With HSE, we obtain for ZrIn$_2$Ga (I4/mmm) (under 0.5 GPa) (remark: without LO-TO splitting) a highest zone-center phonon frequency of 195 cm⁻¹.
With r²SCAN, we obtain for Sc$_2$MgO$_4$ (R3m) a hole mass (harmonic mean over directions) of 1.059 m_e.
With PET-OMat-S (machine-learned potential), we obtain for MnRe3Ga4Si4 (I4mm) a transverse speed of sound in a polycrystal of 3.543 km/s and an elastic Debye temperature of 487.8 K.
With DFT-LDA, we obtain for NbIrTiAl (F$\bar{4}$3m) (remark: not the ground state; doubtful) a volume of 15.0 Å³ per atom.
Calculations on ordered Sn$_{0.5}$Si$_{0.5}$O$_2$ (Cmmm) ((010)-plane biaxial strain: +1%) with OFR2 yield an energy relative to the unstrained cell of 4.637 meV/atom and a mean in-plane stress, positive in tension of 7.027 GPa.
With GGA-PBEsol, we obtain for In2Al3P4As (Imm2) a volume of 22.7 Å³ per atom.
Calculations on WGe2 (I4/mmm) (+1% biaxial strain in the (001) plane) with r²SCAN yield a density of states within about 0.2 eV of the Fermi level of 0.196 states/eV per atom, a mean Fermi velocity of 4.510 10⁵ m/s, an energy relative to the unstrained cell of 3.855 meV/atom and a mean in-plane stress, positive in tension of 4.110 GPa.
Calculations on Mg4SnZnO6 (C2/m) with r2SCAN-L (remark: doubtful: it includes the strain energy of another functional's geometry) yield a formation energy of -2.20 eV per atom.
Calculations on TiRhCuSi$_2$ (I$\bar{4}$m2) with r²SCAN yield a formation energy of -0.58 eV per atom.
With r2SCANh, we obtain for AlBP$_2$ (R3m) (uniaxial strain ∥ [0001]: +2%, transverse dimensions constant) a computed band gap of 1.23 eV.
With r²SCAN, we obtain for Cd$_5$ZnS$_4$Se$_2$ (P3m1) a formation energy of -0.80 eV per atom.
Calculations on ScTiAl6 (P4/mmm) with r²SCAN yield a resistivity from phonons at 300 K (in the basal plane) of 11.20 μΩ cm, a resistivity from phonons at 300 K (along c) of 10.80 μΩ cm, an electron-phonon coupling constant λ of 0.266 and an electrons' mean free path at 300 K of 14.46 nm.
Calculations on Ba4P2O (Cmce) (-1% biaxial strain in the (001) plane) with GGA-PBEsol yield a computed band gap of 0.91 eV.
With GGA-PBEsol, we obtain for W2AlSb3 (P-4m2) (remark: doubtful: the cell is unstable against strain in DFT) an elastic constant C11 of 112.3 GPa, an elastic constant C12 of 207.5 GPa, an elastic constant C13 of 98.04 GPa, an elastic constant C33 of 245.3 GPa and an elastic constant C44 of 82.31 GPa.
Calculations on Ba$_3$Pd$_3$Zn$_3$GaSi$_2$ (Cm) with MACE-MPA-0 (machine-learned potential) yield a lowest optical phonon at the zone centre (negative if imaginary) of 44.57 cm⁻¹.
With GGA-PBEsol, we obtain for Ag3SiF7 (Cm) (+3% biaxial strain in the (100) plane) an energy relative to the unstrained cell of 5.615 meV/atom and a mean in-plane stress, positive in tension of 1.915 GPa.
Calculations on CaNiSi$_3$ (I4mm) with optB86b-vdW yield a formation energy of -0.51 eV per atom.
With GGA-PBEsol, we obtain for CdInGaSe2Te2 (C2) a longitudinal speed of sound in a polycrystal of 3.032 km/s, a transverse speed of sound in a polycrystal of 1.679 km/s and an elastic Debye temperature of 178.8 K.
With PET-MAD-S 1.6 (machine-learned potential), we obtain for BAl$_6$P$_6$As (R3m) a volume of 19.6 Å³ per atom.
Calculations on Rh$_2$AgGa$_3$ (P4/mmm) with AM05 yield a volume of 14.4 Å³ per atom.
With PET-OMat-S (machine-learned potential), we obtain for Sc2SeTe (R-3m) a volume of 23.1 Å³ per atom.
With HSE, we obtain for Hf$_2$MnAu (P4/mmm) (keeping the Hf$_2$MoAu lattice) a density of states within about 0.2 eV of the Fermi level of 0.467 states/eV per atom and a mean Fermi velocity of 4.405 10⁵ m/s.
Calculations on NiAg7 (Fm-3m) with r²SCAN yield a formation energy of 0.12 eV per atom.
Calculations on SrNiSn$_2$Ge (I4mm) with r2SCAN+rVV10 yield a density of states within about 0.2 eV of the Fermi level of 0.287 states/eV per atom.
With GGA-PBEsol, we obtain for Sr2ScRuO6 (Fm-3m) (remark: not the ground state) a bulk modulus of 163 GPa.
Calculations on RuCu (I4$_1$/amd) with PET-OMat-S (machine-learned potential) yield a lowest optical phonon at the zone centre (negative if imaginary) of 151.4 cm⁻¹.
With GGA-PBEsol, we obtain for Y$_3$Rh$_2$In (P4/mmm) a resistivity times mean free path, ρλ (along c) of 24.91 10⁻¹⁶ Ω m².
Calculations on TiW$_2$C$_2$ (Immm) with SevenNet-l3i5 (machine-learned potential) yield a volume of 11.7 Å³ per atom.
With SevenNet-0+D3(BJ) (machine-learned potential), we obtain for Rb$_2$KTlI$_4$ (P2/m) a volume of 45.8 Å³ per atom.
Calculations on Cu2HgGeSSe3 (Cm) with r²SCAN (remark: without LO-TO splitting) yield a highest zone-center phonon frequency of 336 cm⁻¹.
Calculations on SrMgIn$_3$ (I$\bar{4}$m2) with PET-MAD-S 1.6 (machine-learned potential) yield a volume of 27.8 Å³ per atom.
With PBEsol+D3(BJ), we obtain for Sr$_3$SeTe$_2$ (P$\bar{3}$m1) (keeping the Ba$_3$SeTe$_2$ lattice) a computed smallest direct gap of 1.849 eV.